First-principles data

isolated Sb adatom on Os(0001) at an A step (square microfacet)
functional: transition-state theory on RPBE with r²SCAN+rVV10's prefactor
remark: the same calculation in r2SCAN+rVV10 missed its lab check on barriers
on-terrace surface-diffusion hopping rate per path at 25 °C: 4.7e+08 s⁻¹
on-terrace surface-diffusion hopping rate per path at 100 °C: 2.5e+09 s⁻¹
on-terrace surface-diffusion hopping rate per path at 250 °C: 1.7e+10 s⁻¹
on-terrace surface-diffusion hopping rate per path at 400 °C: 4.9e+10 s⁻¹

monolayer of WSe2, one impact of a neutral 25 eV H atom, incident along the normal, on a line that passes 0.51 Å from Se at the top and 1.48 Å from W 1.7 Å below the top, slab at 0 K, depths below the host's highest atom, negative above it
functional: r²SCAN molecular dynamics
remark: the pseudopotentials make the closest collision's repulsion too low; one trajectory, not a mean
distance between the projectile and the closest atom at time 6.2 fs: 1.47 Å
distance between the projectile and the closest atom at time 7.4 fs: 0.78 Å
distance between the projectile and the closest atom at time 7.7 fs: 0.74 Å
distance between the projectile and the closest atom at time 8.9 fs: 1.30 Å
distance between the projectile and the closest atom at time 10.8 fs: 1.75 Å
distance between the projectile and the closest atom at time 13.6 fs: 2.41 Å

cubic yttrium oxide, Sn_Y, charge -2, spin 1/2, on the Y site with 6 O at a mean 2.28 Å, about C3 symmetry, nucleus: O with 3 Y at 2.16 to 2.26 Å, 2.84 Å from the atom with the most spin, mean of 3 alike
functional: r²SCAN on HSE06 geometries
remark: this charge is never the stable one
¹⁷O NQCC: -1.60 MHz
site spin magnetisation (Voronoi-cell integration): 0.042 electrons

MgZnO₂ (Pmc21) with 6.25% of the Mg sites occupied by W (1.3×10²¹ cm⁻³), ordered alloy host, neutral periodic dopants, undoped r2SCAN lattice kept, Wyckoff site symmetry m, no SOC
functional: TASK on r²SCAN geometries
remark: not checked against measurements; another form is close in energy, and other methods may prefer it
calculated mean energy of the lowest majority-channel dopant-induced gap band relative to the valence-band maximum: 2.56 eV
calculated lowest majority-spin in-gap impurity band, lower edge relative to the valence band maximum: 2.35 eV
calculated majority-spin lowest impurity band in the gap, top above the valence band maximum: 2.63 eV
electron occupancy of the lowest spin-up (majority) impurity band in the gap: 100 %
share on W of the lowest majority-spin impurity band in the gap: 56 %
share of the lowest majority-spin impurity band in the gap residing on W's neighboring atoms: 18 %

amorphous phase of In-Ga-Zn-O with 1:4:1 cation stoichiometry, O atom (of a hydroxyl; neighbours Ga at 1.91 Å (which has 5 O), In at 2.22 Å (5 O), Ga at 2.30 Å (5 O); H at 1.022 Å; 1.02 Å from the defect) at interstitial H (charge +1; as a hydroxyl; nearest metals Ga at 2.3 Å, In at 2.5 Å, In at 2.5 Å, Ga at 2.6 Å and Ga at 2.8 Å)
functional: LAK with a full core hole on r²SCAN geometries
remark: such values missed their lab check; a learned potential made the glass
O K-edge XAS onset shift vs. the same atom in the defect-free structure: 1.59 eV
shift in the center of gravity of the O K-edge absorption relative to the same atom without the defect: 0.89 eV

the reaction SiCl4* → SiCl3* + Cl* on Ni-terminated δ-Ni2Si(100) (axes b < a < c) precovered with 22.9 Ni per nm², 1.05 nm² cell
functional: r²SCAN+rVV10//rev-vdW-DF2
remark: the same calculation in rev-vdW-DF2 missed its lab check on clean surfaces' barriers; may include the slab's own magnetism; the saddle is mainly another motion than the bond's breaking; further bonds break past the saddle
reaction barrier measured from the adsorbed reactant: 0.14 eV
saddle-point energy with respect to the gaseous reactant: -0.95 eV

zinc-blende GaP (F-43m), S on P's site next to interstitial H, in its lowest form at each charge
functional: r2SCAN
remark: the pair may not be bound; not checked against measurements
lowest principal value of the defect elastic dipole, q = +2, Fermi energy at the valence-band maximum (expansion positive): 6.4 eV
middle eigenvalue of the elastic dipole tensor, charge state +2, E_F at the valence band maximum (positive for lattice expansion): 6.9 eV
P_max(q = +2, E_F = E_VBM), largest eigenvalue of the elastic dipole tensor (positive = expansion): 11.4 eV

V substituting for Ta in amorphous Ta₅₀N₃₂O₁₈, averaged over the different sites
functional: RPBE on r²SCAN geometries
remark: not checked against measurements; a learned potential made the glass; some hops end in hardly any well; sites were chosen for an easy hop of the host's atom
jump barrier into an adjacent tantalum vacancy: 1.12 eV